magnesium cadmium zinc sulfide Mg<sub>2</sub>CdZnS<sub>4</sub> (Pm), chlorine substituting for sulfur (Cl<sub>S</sub>) (next to 3 Mg and 1 Zn), 1 in every 16 substituted by DFT-PBEsol → lattice parameter a 6.963 Å, lattice parameter b 3.986 Å, c 6.923 Å, average distance from the dopant site to its 4 nearest neighbors 2.824 Å, relative change in volume per atom 1.886 %
ferroelectric LiTaO<sub>3</sub> (R3c), neutral tantalum antisite on the lithium site (Ta<sub>Li</sub>), 40-atom host supercell, chemical potentials taken from the elemental phases by SCAN (remark: doubtful: it includes the strain energy of another functional's geometry) → E<sub>f</sub> 4.47 eV
CoNiGeSi (Pmc21), (010) surface, 11.7 Å film by vdW-DF2 → calculated E<sub>gap</sub> 0.00 eV
Ga<sub>2</sub>AlP<sub>2</sub>As (P3m1), neutral aluminum self-interstitial (Al<sub>i</sub>), 24-site supercell by DFT (r2SCAN) → largest atomic shift in the host crystal 0.209 Å
chalcopyrite ZnSnSb<sub>2</sub>, neutral antimony self-interstitial (Sb<sub>i</sub>), 32-site supercell by DFT-PBEsol → calculated energy gap between occupied and unoccupied states 0.000 eV
cadmium zinc sulfide Cd<sub>2</sub>ZnS<sub>3</sub> (P3m1), aluminum substituting for zinc (Al<sub>Zn</sub>), 1 in every 4 substituted by DFT-PBE → substitutional energy 0.37 eV
magnesium scandium aluminum oxide MgScAlO<sub>4</sub> (R3m), zinc substituting for aluminum (Zn<sub>Al</sub>), 1 in every 4 substituted by DFT (r2SCAN) → net spin magnetisation per cell 1 μ_B, max. atomic spin moment m<sub>s</sub> 0.235 μ_B
Cu (Fm-3m), (110) surface, 3.8 Å film by DFT-PBEsol (remark: doubtful) → average DOS within approximately ±0.2 eV of the Fermi level 0.317 states/eV per atom
platinum sulfide PtS<sub>2</sub> (P-3m1), 2D sheet, 2L by PBE+D3(BJ) → cleaving energy 0.61 J m⁻²
CoNiSi2 (P21), (100) surface, 4.4 Å film by DFT (r2SCAN) → work function Φ 4.78 eV
Ti<sub>2</sub>CTe<sub>2</sub> (I4/mmm), 2D sheet, 3L by DFT (LDA) → average DOS within approximately ±0.2 eV of the Fermi level 0.792 states/eV per atom
TaWMo2Se8 (Pmm2) by DFT (LDA) (remark: doubtful) → average DOS within approximately ±0.4 eV of the Fermi level 0.255 states/eV per atom
ScNb2VB4 (Amm2) by DFT-PBE (remark: without LO-TO splitting) → ω<sub>max</sub>(Γ) 774 cm-1
Na2PdI2Br4 (I4/mmm, no. 139) by DFT (LDA) → calculated E<sub>gap</sub> 0.00 eV
ThCr2Si2-type BaZn<sub>2</sub>As<sub>2</sub>, neutral zinc antisite on the arsenic site (Zn<sub>As</sub>), 25-atom host supercell, chemical potentials taken from the elemental phases by PET-MAD-S 1.6 (machine-learned potential) → E<sub>f</sub> 2.74 eV
C14 Be<sub>2</sub>Fe(10-10) slab, 10.8 Å thick layer by DFT-PBEsol → average DOS within approximately ±0.2 eV of the Fermi level 0.438 states/eV per atom, spin polarization near E<sub>F</sub> -11.09 %, max. atomic spin moment m<sub>s</sub> 2.303 μ_B
titanium cobalt silicide TiCoSi (Pnma) by DFT-PBE → average DOS within approximately ±0.4 eV of the Fermi level 0.758 states/eV per atom
strontium niobium oxide SrNbO<sub>3</sub> (C2/m), fluorine substituting for oxygen (F<sub>O</sub>) (4-fold site), 1 in every 18 substituted by DFT-PBEsol → average DOS within approximately ±0.4 eV of the Fermi level 0.253 states/eV per atom
hafnium zirconium tantalum nitride Hf<sub>2</sub>ZrTa<sub>3</sub>N<sub>6</sub> (P3m1), niobium substituting for tantalum (Nb<sub>Ta</sub>) (site 3 of 3), 8.33% Nb doping by DFT (r2SCAN) → lattice parameter a 3.042 Å, c 16.66 Å, average distance from the dopant site to its 6 nearest neighbors 2.236 Å, relative change in volume per atom 0.056 %
tetragonal rutile SnO<sub>2</sub>(001) slab, 8.1 Å thick layer by r2SCAN+rVV10 → calculated smallest valence-to-conduction band gap at the same k-point 0.861 eV [observed: bulk SnO2 (P42/mnm): band gap = 3.62 eV (300 K)]
2H-AlN(10-10) slab, 16.3 Å thick layer by DFT-PBE → electron affinity 2.92 eV [observed: AlN (wurtzite, P63mc): electron affinity = 1.9 eV (298 K)]
h-MgO(0001) slab, 6.3 Å thick layer by hybrid DFT (HSE06) → ionization potential 6.67 eV [observed: MgO (Fm-3m): ionisation energy = 6.7 eV (MIES)]
Nb-Mo-Al compound NbMoAl<sub>10</sub> (P312) by DFT (r2SCAN) → lattice parameter a 4.909 Å, c 8.919 Å
YAl2N3 (P21/m), (100) surface, 16.7 Å film by AM05 (remark: doubtful: it includes the strain energy of another functional's geometry) → surface energy per unit area 3.16 J m⁻²
CuO, (101) film, about 8 Å thick by DFT-PBEsol → calculated E<sub>gap</sub> 0.00 eV
Na<sub>2</sub>Li<sub>2</sub>AgCl<sub>3</sub>Br<sub>2</sub> (Imm2) by WC (remark: doubtful: it includes the strain energy of another functional's geometry) → ΔH<sub>mix</sub> relative to Na<sub>4</sub>AgCl<sub>3</sub>Br<sub>2</sub> (Immm) and Li<sub>4</sub>AgCl<sub>3</sub>Br<sub>2</sub> (Immm) 14.66 meV/atom
willemite-II Si3N4 (I-43d), Ga substituting for Si, 1 in 12 by DFT-PBE (remark: doubtful) → calculated largest E<sub>g</sub> near the Fermi energy 3.879 eV [observed: undoped Si3N4 (amorphous): band gap = 5.0 eV (approximate value)]
vanadium chloride VCl<sub>3</sub>, magnesium substituting for vanadium (Mg<sub>V</sub>) in a sheet, 25% Mg doping by DFT-PBEsol (remark: doubtful) → average DOS within approximately ±0.4 eV of the Fermi level 0.657 states/eV per atom, spin polarization near E<sub>F</sub> 100 %
indium aluminum gallium nitride In<sub>2</sub>Al<sub>3</sub>GaN<sub>6</sub> (P1) by SevenNet-0 (machine-learned potential) → cell volume per atom 12.4 Å³/atom
theta-Al2O3 (C2/m), (110) surface, 8.6 Å film by DFT (r2SCAN) (remark: doubtful: it includes the strain energy of another functional's geometry) → surface energy per unit area 2.12 J m⁻² [observed: Al2O3 (phase not stated): mean surface energy = 0.9 J/m²]
NbW<sub>2</sub>C<sub>2</sub>N (P3m1), neutral tungsten vacancy (V<sub>W</sub>) (next to 3 C and 3 N), 24-atom host supercell, chemical potentials taken from the elemental phases by DFT-PBEsol (remark: doubtful: it includes the strain energy of another functional's geometry) → E<sub>f</sub> 5.56 eV
Gd-Cu-Al compound GdCuAl<sub>3</sub> (I4mm), (100) surface plane, 6.2 Å thick layer by SevenNet-l3i5 (machine-learned potential) → surface energy per unit area 1.19 J m⁻²